{"formula": "tetragonal MgPd2Cu", "sg": "No. 123", "xc": "HSE06 hybrid DFT", "remark": "doubtful: it includes the strain energy of another functional's geometry", "formation energy from the elements [eV/atom]": -0.6}
{"formula": "orthorhombic ordered Mg0.25Zn0.75S0.75Te0.25", "sg": "No. 38", "xc": "PET-MAD-S 1.6 (machine-learned potential)", "formation energy from the elements [eV/atom]": -1.0}
{"formula": "trigonal Ta2TiSi2C5", "sg": "No. 156", "xc": "r2SCAN meta-GGA", "formation energy from the elements [eV/atom]": -0.2}
{"formula": "tetragonal Sc4IrZn3", "sg": "No. 123", "xc": "PET-OMat-S (machine-learned potential)", "formation energy from the elements [eV/atom]": -0.6}
{"formula": "tetragonal MnAu7", "sg": "No. 139", "xc": "GGA-PBEsol", "formation energy from the elements [eV/atom]": 0.0}
{"formula": "tetragonal CsN3", "sg": "No. 123", "xc": "SevenNet-l3i5+D3(BJ) (machine-learned potential)", "formation energy from the elements [eV/atom]": -0.3, "experimental value": "CsN3 (I4/mcm): formation enthalpy = -9.92 kJ/mol"}
{"formula": "rhombohedral In3Ga2N4As", "sg": "No. 160", "xc": "DFT-LDA", "remark": "doubtful: it includes the strain energy of another functional's geometry", "formation energy from the elements [eV/atom]": -0.2}
{"formula": "orthorhombic Ti3V3Mo2WCo3", "sg": "No. 44", "xc": "vdW-DF2", "formation energy from the elements [eV/atom]": -0.2}
{"formula": "monoclinic ordered Ba1.5Sr0.5ZnAsSb", "sg": "No. 6", "xc": "DFT-LDA", "formation energy from the elements [eV/atom]": -0.9}
{"formula": "cubic Sr2OsH6", "sg": "No. 225", "xc": "GGA-PBEsol", "formation energy from the elements [eV/atom]": -0.6}
{"formula": "Sc2SeS", "sg": "R3m", "xc": "MS-PBEl", "formation energy from the elements [eV/atom]": -1.8}
{"formula": "monoclinic C2CuN2S2", "sg": "No. 14", "xc": "r2SCAN+D3(BJ)", "formation energy from the elements [eV/atom]": 0.2}
{"formula": "monoclinic TaZrSi4", "sg": "No. 8", "xc": "GGA-PBEsol", "formation energy from the elements [eV/atom]": -0.2}
{"formula": "tetragonal CaTiPt2Al", "sg": "No. 119", "xc": "HSE06 hybrid DFT", "formation energy from the elements [eV/atom]": -1.0}
{"formula": "orthorhombic ordered Mg1.5Zn0.5Au", "sg": "No. 65", "xc": "GGA-PBEsol", "formation energy from the elements [eV/atom]": -0.4}
{"formula": "KHgBiBr3Cl3", "sg": "P1", "xc": "r2SCAN meta-GGA", "formation energy from the elements [eV/atom]": -1.2}
{"formula": "monoclinic Cd6Te4SSe", "sg": "No. 8", "xc": "SevenNet-0 (machine-learned potential)", "formation energy from the elements [eV/atom]": -0.5}
{"formula": "cubic Li2RhSb", "sg": "No. 216", "xc": "r2SCAN-L", "formation energy from the elements [eV/atom]": -0.6}
{"formula": "trigonal InSnCrF6", "sg": "No. 143", "xc": "rVV10", "formation energy from the elements [eV/atom]": -2.4}
{"formula": "monoclinic Mg2TaN3", "sg": "No. 15", "xc": "LDA+SOC", "remark": "doubtful: it includes the strain energy of another functional's geometry", "formation energy from the elements [eV/atom]": -1.4}
{"formula": "orthorhombic Rb3K3OTe2", "sg": "No. 42", "xc": "r2SCAN+D3(BJ)-ATM", "formation energy from the elements [eV/atom]": -1.2}
{"formula": "GaAlBP3", "sg": "Imm2", "xc": "GGA-PBEsol", "formation energy from the elements [eV/atom]": -0.3}
{"formula": "tetragonal KC2S2", "sg": "No. 139", "xc": "r2SCAN meta-GGA", "formation energy from the elements [eV/atom]": -0.3}
{"formula": "hexagonal ordered AgAl0.5Ga0.5O2", "sg": "No. 187", "case": "2 + 2 superlattice", "xc": "r2SCAN meta-GGA", "formation energy from the elements [eV/atom]": -1.8}
{"formula": "rhombohedral Ba2PdGa", "sg": "No. 160", "xc": "r2SCAN+rVV10", "formation energy from the elements [eV/atom]": -0.5}
{"formula": "trigonal ordered GaP0.5As0.25Sb0.25", "sg": "No. 156", "xc": "HSE06 hybrid DFT", "formation energy from the elements [eV/atom]": -0.4}
{"formula": "Sn2Pb3S2Te3", "sg": "Cm", "xc": "HSE06 hybrid DFT", "remark": "doubtful: it includes the strain energy of another functional's geometry", "formation energy from the elements [eV/atom]": -0.4}
{"formula": "cubic BaPdTe", "sg": "No. 216", "xc": "LAK", "formation energy from the elements [eV/atom]": -1.1}
{"formula": "orthorhombic Ru5Rh3", "sg": "No. 38", "xc": "GGA-PBEsol", "formation energy from the elements [eV/atom]": 0.0}
{"formula": "tetragonal ZnHfN2", "sg": "No. 141", "xc": "r2SCAN meta-GGA", "formation energy from the elements [eV/atom]": -1.2}
{"formula": "HgTe", "sg": "F-43m", "xc": "r2SCAN meta-GGA", "formation energy from the elements [eV/atom]": -0.2, "experimental value": "formation enthalpy = -33.9 kJ/mol (298 K)"}
{"formula": "trigonal LiAlSe2", "sg": "No. 164", "xc": "RPA@r2SCAN", "formation energy from the elements [eV/atom]": -1.3}